Calculated properties

When NiAl (CsCl prototype), Σ5 (210)[001] symmetric tilt GB, P on Al site (one solute per 0.73 nm² of boundary area) is calculated with r2SCAN (remark: not checked against measurements), the impurity segregation energy at the most favourable site with respect to a substitutional lattice site in bulk NiAl (negative = exothermic) is -1.06 eV.